DFT results

baddeleyite-type HfO2, La_Hf-La_Hf complex, charge -1, spin 1/2, about C1 symmetry, nucleus: O with 3 Hf at 2.06 to 2.13 Å, 2.51 Å from the atom with the most spin
functional: DFT-HSE06
remark: this charge is never the stable one
¹⁷O A-tensor eigenvalue of smallest magnitude: -4.49 MHz
¹⁷O principal hyperfine coupling constant (middle by magnitude): -4.56 MHz
¹⁷O principal hyperfine coupling constant (largest in magnitude): -45.2 MHz
A_iso^core(¹⁷O): 11.2 MHz